DFT results

crystal  system  theory  remark  reacting W-O distance at the transition state [Å]  reacting W-C distance at the transition state [Å]
amorphous SiO2 with 4.1 OH/nm²  reaction W(CO)6 → W(CO)5* + CO at a full inhibitor layer of (dimethylamino)trimethylsilane (bound by SiMe3(NMe2) + H* → SiC3H9* + C2H7N; 2.8 per nm²), less one molecule per cell,, cell footprint 1.45 nm²  r²SCAN+rVV10  one patch of a glass that a learned potential made; the slab has a lower form  3.03  3.14